DFT results

| compound | case | method | remark | r(Si-C) [angstrom] | Si–F(ads) bond length [angstrom] |
|---|---|---|---|---|---|
| 4H-SiC(0001) with a full monolayer of hydrogen atop the surface silicon atoms | surface Si atom (bonded to 3 C, and to F of the adsorbate; 0.1 Å below the adsorbate-free surface's top heavy atom) beside reacted F2 (split into F (on Si) and HF (with H from the slab, with no bond to the surface)), adsorbed at a surface density of 1.02 × 10¹⁴ per cm² | r2SCAN+rVV10 | other products may be lower | 1.86 | 1.62 |